First-principles data

compound & case & functional & remark & harmonic frequency [cm^-1] \\
\hline
(2×2)-O/Ir(111), 0.25 ML in fcc hollow sites & band of the bend of CH bonded to two C and Pt (mixed with the bend of CH bonded to two C, Ir and Pt; the 2nd highest in wavenumber of 6 such; one mode per cell) at the reacting site after the step Pt(MeCp)Me3 → C9H15Pt* + H* (Pt(MeCp)Me3 dissociates at a C-H bond of the ring's methyl), supercell cross-section 1.0 nm² & PBEsol & such values missed their lab check in r2SCAN+rVV10; the product may have lower forms & 1200 \\